When the reaction CHCHCHCHCCHCHCH* → CHCHCHCHC* + CHCHCH* on Al-terminated θ-CuAl2(001) is calculated with harmonic transition-state theory on rev-vdW-DF2 (remark: this method missed its lab check on barriers; the surface itself rearranges), the log10(k$_{f}$/s⁻¹) at 200 °C is 0.9, the log10(k$_{f}$/s⁻¹) at 300 °C is 2.9, the log10(k$_{f}$/s⁻¹) at 400 °C is 4.4 and the common logarithm of the rate constant of the back reaction in s⁻¹ per site, at 300 °C and unit coverages is 1.8.

When Sb on B's site in BN (F-43m) (neutral) is calculated with DFT-PBEsol (remark: from a small supercell, whose images affect the defect strongly), the Sb-N bond length (3 nearest N atoms) is 1.92 Å, the stretching force constant between antimony and each of its 3 nearest nitrogen atoms is 25.9 eV/Å², the d(Sb–N) for the 4th nearest N atom is 1.99 Å and the k$_{stretch}$(Sb–N) for the 4th nearest N is 17.4 eV/Å².